We ran r2SCAN meta-GGA on Ba6SnNb4O18 (R-3m) and found that its computed VBM–CBM gap is 3.75 eV. We ran r2SCAN meta-GGA on Ca6SnO8 (Fm-3m) and found that its computed VBM–CBM gap is 3.89 eV. When VCoAl (Cmcm) is calculated with r2SCAN meta-GGA, the computed VBM–CBM gap is 0.00 eV. When Mg2VN3 (Cmc21) is calculated with HSE06 hybrid DFT, the computed VBM–CBM gap is 3.04 eV. We ran r2SCAN meta-GGA on ScSbO3 (Pmmn) and found that its computed VBM–CBM gap is 2.87 eV. We ran HSE06 hybrid DFT on β-Si3N4 and found that its computed VBM–CBM gap is 5.79 eV. As measured, Si3N4 (γ, spinel, Fd-3m) has a band gap of 5.05 eV (direct). We ran r2SCAN+rVV10 on ErCuS2 (Pnma) (remark: 4f levels left out) and found that its computed VBM–CBM gap is 1.88 eV. When Ag4Hg3Sn2Se9 (P1) is calculated with HSE06 hybrid DFT, the computed VBM–CBM gap is 0.79 eV. When BaCaTi2O6 (I4mm) is calculated with HSE06 hybrid DFT, the computed VBM–CBM gap is 3.59 eV. We ran HSE06 hybrid DFT on Zn8TeSe7 (F-43m) and found that its computed VBM–CBM gap is 2.13 eV. When Gd2Co7B3 (P6/mmm) is calculated with r2SCAN meta-GGA, the computed VBM–CBM gap is 0.00 eV. We ran an optimally tuned hybrid with spin-orbit coupling on wurtzite ZnO and found that its computed VBM–CBM gap is 3.23 eV. In experiments on it, the band gap is 3.2 eV (300 K). We ran HSE06 hybrid DFT on Ba2Ag2Te3 (C2/m) and found that its computed VBM–CBM gap is 1.92 eV. When YSc15Ta16O64 (C2) is calculated with HSE06 hybrid DFT, the computed VBM–CBM gap is 5.85 eV. We ran r2SCAN+rVV10 on ZnInSbSe (R3m) and found that its computed VBM–CBM gap is 0.00 eV. When chalcopyrite AgAlS2 is calculated with HSE06 hybrid DFT, the computed VBM–CBM gap is 3.16 eV. Experimentally, AgAlS2 (I-42d) has a band gap of 3.13 eV (chalcopyrite). When Ni3IrSi4 (P21/m) is calculated with r2SCAN meta-GGA, the computed VBM–CBM gap is 0.00 eV. When BiTa7O19 (P-6c2) is calculated with HSE06 hybrid DFT, the computed VBM–CBM gap is 4.45 eV. When In3AsSe6 (Cm) is calculated with r2SCAN meta-GGA, the computed VBM–CBM gap is 0.94 eV. When Pt4AlSi3 (Pm) is calculated with r2SCAN meta-GGA, the computed VBM–CBM gap is 0.00 eV. We ran HSE06 hybrid DFT on alpha-GeTe and found that its computed VBM–CBM gap is 0.75 eV. As measured, GeTe (R3m) has an optical gap of 0.5 eV. We ran HSE06 hybrid DFT on SrHf4N6 (Cmcm) and found that its computed VBM–CBM gap is 1.39 eV. We ran HSE06 hybrid DFT on RbScW2O8 (P-3m1) and found that its computed VBM–CBM gap is 5.74 eV. We ran r2SCAN meta-GGA on Sm2Si2O7 (P21/c) (remark: 4f levels left out) and found that its computed VBM–CBM gap is 5.35 eV. We ran DD-r2SCANH with spin-orbit coupling on Cu2CdGeSe2S2 (C2) and found that its computed VBM–CBM gap is 1.14 eV. When breyite (CaSiO3) (P-1) is calculated with GW (G0W0 from r2SCAN), the computed VBM–CBM gap is 8.04 eV. When CuSbS3 (P21/c) is calculated with HSE06 hybrid DFT, the computed VBM–CBM gap is 1.72 eV. We ran QSGW on SnSe5 (C2/m) and found that its computed VBM–CBM gap is 0.96 eV. We ran HSE06 hybrid DFT on AgGa15Se40 (P1) and found that its computed VBM–CBM gap is 0.72 eV. When CaBeO2 (P3121) is calculated with an optimally tuned hybrid, the computed VBM–CBM gap is 8.25 eV. When Sr2Bi2S5 (P-3m1) is calculated with DD-RSH-CAM with spin-orbit coupling, the computed VBM–CBM gap is 1.41 eV. We ran r2SCAN0 on CaCF6 (Fm-3m) (spin-restricted) and found that its computed VBM–CBM gap is 9.93 eV.